Compound & Symmetry & System & Method & Remark & Result \\
\hline
O$_{4}$TaTi & No. 31 & (100)-plane biaxial strain: +2%, cell clamped out of plane & DFT-PBE & - & magnetic moment 0.10 μB/atom \\
BiGeScTe$_{4}$ & No. 67 & - & DFT-PBEsol & - & transverse speed of sound in a polycrystal 1.971 km/s; elastic Debye temperature 208.9 K \\
SbSc$_{5}$Se$_{4}$Te$_{5}$ & No. 8 & - & MACE-MPA-0 (machine-learned potential) & without LO-TO splitting & highest zone-center phonon 260 cm-1 \\
dibarium nitride & No. 166 & - & DFT-PBE & - & resistivity times mean free path, ρλ (in the basal plane) 25.25 10⁻¹⁶ Ω m²; resistivity times mean free path, ρλ (along c) 126.9 10⁻¹⁶ Ω m² \\
Ca$_{3}$InMn$_{2}$O$_{8}$ & No. 25 & - & DFT-r2SCAN & - & largest spin moment on one atom 3.310 μB \\
AsBiCd$_{2}$S$_{6}$ & No. 163 & - & DFT (LDA) & doubtful: the gap is so narrow that the bands may be inverted & electron effective mass 0.75 m_e \\
MnPd$_{2}$Sb & No. 225 & using the MnNi$_{2}$Sb cell parameters & DFT-PBEsol & - & mean distance to the nearest neighbour 2.585 Å; mean distance from the Pd site to its 8 nearest neighbours 2.585 Å \\
AsB$_{2}$Sb & No. 115 & - & DFT-PBEsol & - & formation energy 0.23 eV/atom \\
GeSiW & No. 8 & - & SevenNet-0 (machine-learned potential) & - & volume 14.6 Å³/atom \\
C$_{4}$PbSi$_{3}$ & No. 156 & - & MACE-MPA-0 (machine-learned potential) & - & formation energy 0.30 eV/atom \\
MoW2Se6 & - & sheet & DFT (LDA) & - & electron affinity 3.89 eV \\
As$_{3}$HgLiO$_{6}$ & No. 146 & - & MACE-MPA-0 (machine-learned potential) & - & bulk modulus 23 GPa \\
Ba$_{2}$Hf$_{2}$O$_{5}$S & No. 139 & - & DFT-PBE & - & volume 16.4 Å³/atom \\
InGaAsSb & R3m & +0.75% uniaxial strain along [11-20] & DFT-PBEsol & - & mean transverse strain -0.204 % \\
LiBiTi2O6 & Pmm2 & - & HSE03 & - & computed band gap 3.95 eV \\
LiNaS$_{2}$ & No. 194 & - & DFT-PBEsol & - & lattice constant a 4.136 Å; lattice constant c 10.34 Å; density 2.039 g/cm³; mean distance to the nearest neighbour 2.427 Å \\